{"formula": "rhombohedral ordered SnSe0.5S1.5", "sg": "No. 166", "xc": "r²SCAN+rVV10", "computed VBM–CBM gap [eV]": 1.01}
{"formula": "Sn5O8", "sg": "P21/c", "xc": "r²SCAN+rVV10", "computed VBM–CBM gap [eV]": 1.64}
{"formula": "hexagonal Cr6Cu3KO12", "sg": "No. 189", "xc": "r2SCAN", "volume per atom [Å3/atom]": 12.3}
{"formula": "cubic Tc2WTi", "sg": "No. 225", "xc": "r2SCAN", "mass density [g/cm3]": 11.91, "energy relative to competing phases [meV/atom]": -130, "energy of cohesion [eV per atom]": 6.75, "DOS(EF) [per eV per atom]": 0.26}
{"formula": "(001)-oriented tetragonal ordered Mg0.75Zn0.25Te surface", "sg": "No. 121", "xc": "r2SCAN", "specific surface energy [J m⁻²]": 0.53}
{"formula": "(20-23)-oriented hexagonal nickel monophosphide surface", "sg": "No. 194", "case": "spin-unpolarized", "xc": "r2SCAN", "electron work function [eV]": 5.26}
{"formula": "RePt4", "sg": "I4/m", "xc": "r2SCAN", "magnetization M [μB/atom]": 0.00}
{"formula": "monoclinic SnIn4Se2S6", "sg": "No. 8", "case": "Ag interstitial", "xc": "r²SCAN+rVV10", "remark": "may include the filling of a band", "Eb of one added Ag atom [eV]": 0.17}
{"formula": "hexagonal Zn2Cu3RhCa6As6", "sg": "No. 189", "xc": "HSE06", "E_form [eV per atom]": -0.91}
{"formula": "rhombohedral Co3NaGeO8", "sg": "No. 166", "xc": "r2SCAN", "shear modulus [GPa]": 43, "Young's modulus E [GPa]": 107}
{"formula": "orthorhombic BiRbO3", "sg": "No. 62", "xc": "r2SCAN", "volume per atom [Å3/atom]": 17.6}
{"formula": "monoclinic Sc6AsSe5", "sg": "No. 12", "xc": "r²SCAN+rVV10", "magnetization M [μB/atom]": 0.00}
{"formula": "monoclinic TaTi3C3Sb2", "sg": "No. 11", "xc": "r2SCAN", "magnetization M [μB/atom]": 0.00}
{"formula": "(110)-oriented orthorhombic Ir2CsB2 surface", "sg": "No. 70", "xc": "r²SCAN+rVV10", "specific surface energy [J m⁻²]": 0.69}
{"formula": "cubic TaGaBaRaO6", "sg": "No. 216", "xc": "HSE06", "computed VBM–CBM gap [eV]": 5.55}
{"formula": "(101)-oriented tetragonal InBa2As2F surface", "sg": "No. 132", "xc": "r²SCAN+rVV10", "specific surface energy [J m⁻²]": 0.70}